DFT results

[HSE06] rhombohedral yttrium oxyfluoride, N incorporated on the O sublattice (N_{O}) (remark: not checked against measurements): zero-phonon energy for electron capture at a centre of charge 0 = 4.14 eV, E_rel (e⁻ capture at q = 0) = 1.40 eV, average phonon energy for electron capture in charge state 0 = 49 meV, lower-bound Huang-Rhys factor for capture of an electron by the defect with charge 0 = 28.6, classical CC-diagram barrier to nonradiative electron trapping by a defect of charge 0 = 1.34 eV, emission peak energy for radiative electron capture in charge state 0 = 2.74 eV
[HSE06] body-centered tetragonal niobium dioxide (I41/a, tetragonal), F incorporated on the O sublattice (F_{O}), on the 16f site with 3 Nb neighbours at a mean 2.08 Å (remark: a lower state may be missing; may be too shallow; this method missed its lab check on levels): 0–0 transition energy for hole capture starting from charge state 0 = 1.16 eV, d_FC (hole capture, initial charge state 0) = 0.52 eV, mean energy of the phonons coupled to hole capture by a centre of charge 0 = 76 meV, HR factor S, lower limit (h⁺ capture, charge state 0) = 6.8, classical NMP hole-capture barrier (initial charge state 0) = 0.20 eV, PL peak position for radiative hole capture by the 0 charge state = 0.64 eV